Simulation summary

hybrid DFT (HSE06) predicts that the (11-20) face of Cu4ScP2 in R-3m (3.9 Å film) has an electronic density of states near the Fermi level (within about 0.2 eV) of 0.425 states/eV per atom. DFT (r2SCAN) predicts that neutral Ar in an interstitial position in Cu4PdSr2Sb3 in P-4m2 (30-atom cell, from the pure elements) has a formation energy E_f of 4.12 eV. r²SCAN+SOC predicts that Bi6Y5La in C2/m (remark: doubtful: it includes the strain energy of another functional's geometry) has an E_f of -1.15 eV per atom. DFT (r2SCAN) gives Mn4ScLuC4 in F222 a D_calc of 7.499 g cm⁻³, a mean distance to the closest neighbouring atom of 1.988 angstrom, a cell parameter a of 6.202 angstrom, a cell length b of 8.092 angstrom, a cell length c of 8.607 angstrom and a mean Sc–neighbor distance (10 nearest neighbors) of 2.651 angstrom. DFT (PBEsol) gives a (100) film of CaMgPd (about 14 Å thick, with Cd for the outermost Mg) a workfunction of 3.95 eV. DFT (r2SCAN) gives a neutral vacancy on the Co sublattice (site 3 of 5) in Co3Nb in P3m1 (36-atom cell, Co-rich) (remark: not the ground state; doubtful) a formation energy E_f of 1.63 eV. hybrid DFT (HSE06) predicts that the (101) surface of Sr4Mg5La in P4/mmm (12.0 Å film) (remark: doubtful: it includes the strain energy of another functional's geometry) has a surface energy of 0.65 J/m^2. hybrid DFT (HSE06) gives the (100) face of Ni2Co2Ru in C2/m (7.2 Å film) (remark: doubtful: it includes the strain energy of another functional's geometry) a surface energy of 2.10 J/m^2. r²SCAN+rVV10 gives the (100) face of Ni3Pt in I4/mmm (9.0 Å film) a magnetic moment of 0.73 μ_B/atom. EV93 predicts that a Fe dopant on a Co site in CoNbSi in F-43m (1 in 16) (remark: doubtful) has a net spin magnetisation per cell of 0.058 μB and a largest on-site spin moment of 0.057 μB. As measured, Fe8N (I4/mmm) has a saturation moment per atom of 2.58 μB (α'', body-centred tetragonal, per Fe atom). hybrid DFT (HSE06) predicts that α″-Fe8N has a magnetic moment of 2.42 μ_B/atom. DFT (r2SCAN) gives the (010) surface of FrLi2As in Pmmn (14.1 Å film) a surface energy of 0.34 J/m^2. optB88-vdW gives the (100) face of Ga2BaGe2 in Cmcm (8.8 Å film) an electronic density of states near the Fermi level (within about 0.2 eV) of 0.307 states/eV per atom. MS0 predicts that a neutral vacancy on the Si sublattice (5-fold site) in Al4Ba2Si3Ge in P-4m2 (30-atom cell, from the pure elements) (remark: doubtful: it includes the strain energy of another functional's geometry) has a formation energy E_f of 2.13 eV. DFT-LDA gives the (100) face of Bi2RhCa in P4/nmm (9.0 Å film) an electronic density of states near the Fermi level (within about 0.2 eV) of 0.356 states/eV per atom. DFT (r2SCAN) gives RhIrMnHf in F-43m an electronic density of states near the Fermi level (within about 0.2 eV) of 0.306 states/eV per atom, a mean carrier speed at the Fermi energy of 4.117 10⁵ m/s, a spin polarization ratio near the Fermi energy of 26.70 % and a largest on-site spin moment of 3.945 μB. HISS predicts that the (010) face of HgCd3SeTe3 in Cm (6.8 Å film) has an E_vac − E_CBM of 3.76 eV. DFT (r2SCAN) predicts that a neutral vacancy on the Ge sublattice (site 4 of 5) in SnGe11 in C222 (24-atom cell, Sn-rich) has a formation energy E_f of 2.62 eV. DFT (r2SCAN) predicts that a neutral H interstitial in ZnO in R3m (32-atom cell, O-rich) has a formation energy E_f of 1.54 eV. EAM (force field) predicts that W3Ti2 in R-3m has an atomic volume of 16.7 Å^3/atom. DFT (r2SCAN) predicts that a neutral Te-on-Se antisite defect in MnCd4Se4Te in I-4 (30-atom cell, from the pure elements) has a formation energy E_f of 0.53 eV. DFT (r2SCAN) gives an As dopant on a Ge site (6-fold site) in titanite-type CaGe2O5 in C2/c (1 in 8) a cell parameter a of 6.565 angstrom, a cell length b of 8.847 angstrom, a cell length c of 6.929 angstrom, a mean dopant-site bond length (CN = 6) of 1.962 angstrom and a relative change in volume per atom of 1.284 %. DFT (PBEsol) gives the (010) face of Cu2SiTe3 in Fdd2 (12.5 Å film) an IP of 4.91 eV. r²SCAN-L predicts that Al4AuCuSc6 in I4/mmm has a calculated VBM–CBM gap of 0.00 eV. DFT (r2SCAN) gives the (001) face of Ni5Co6Fe in Immm (10.3 Å film) a surface energy of 2.45 J/m^2. HSE12 predicts that a Bi dopant on a Pb site in PbPd2Sc in Fm-3m (25% Bi) has an electronic density of states near the Fermi level (within about 0.4 eV) of 0.293 states/eV per atom. BLYP predicts that an As dopant on a N site (site 2 of 2) in Al2Hf8C3N3 in P-3m1 (1 in 9) has an electronic density of states near the Fermi level (within about 0.4 eV) of 0.281 states/eV per atom. DFT (PBEsol) predicts that a (101) film of V8Sn (about 12 Å thick ({310} on the underlying cubic axes), with Si for the outermost Sn) has a mean distance to the closest neighbouring atom of 2.434 angstrom, a geometric thickness (center to center of the outermost atoms) of 9.959 angstrom and a minimum distance d_min from a substitution site to any atom in the rest of the slab of 2.544 angstrom. In the lab, Co (P63/mmc) shows a work function of 5.2 eV (single crystal, (0001) face, angle-resolved photoemission). DFT (r2SCAN) gives the (0001) face of Co in P6/mmm (11.2 Å film) a workfunction of 4.90 eV. DFT (r2SCAN) gives a Si dopant on an Al site (site 2 of 3) in Al2S3 in R-3 (1 in 16) a net spin magnetisation per cell of 1 μB and a largest on-site spin moment of 0.286 μB. r²SCAN+SOC predicts that the (100) face of Zn5Au2Ir in I4/mmm (10.0 Å film) (remark: doubtful: it includes the strain energy of another functional's geometry) has a surface energy of 1.27 J/m^2. DFT (r2SCAN) predicts that Ag4Si2Te5Se in Cm has a mean Te–neighbor distance (4 nearest neighbors) of 2.704 angstrom and a mean Se–neighbor distance (4 nearest neighbors) of 2.583 angstrom.